First-principles data

formula & space group & system & method & result \\
\hline
BaMg₂Au₂ & I4/mmm, No. 139 & nickel on the gold site, substituted fraction x = 1/10 & r2SCAN & substitution energy 1.80 eV \\
SrTeF₆ & C2/m, No. 12 & (100)-oriented surface, 8.9 Å thick film & LDA & computed band gap 4.93 eV \\
WTi₂VC₄ & C2/m, No. 12 & (010)-oriented surface, 4.5 Å thick film & r2SCAN & density of states within about 0.2 eV of the Fermi level 0.463 states/eV per atom \\
Hf₃Zr₂Se₆Te₄ & P3m1, No. 156 & tin on the zirconium site (site 1 of 2), substituted fraction x = 1/6 & rVV10 & substitution energy 3.06 eV \\
Hf₂ZrTi₅N₈ & R3m, No. 160 & - & PBEsol & density of states within about 0.4 eV of the Fermi level 0.378 states/eV per atom \\
In₂Ga₄As₅Sb & Pm, No. 6 & neutral arsenic vacancy (site 4 of 5), 48-atom supercell & HSE06 & computed widest gap near the Fermi level 0.360 eV; computed gap between filled and empty levels 0.000 eV \\
MgNiSi & P4/nmm, No. 129 & (100)-oriented surface, 5.8 Å thick film & r2SCAN+rVV10 & work function 4.43 eV \\
YSO & Cmce, No. 64 & - & r2SCAN & volume 16.6 Å³ per atom \\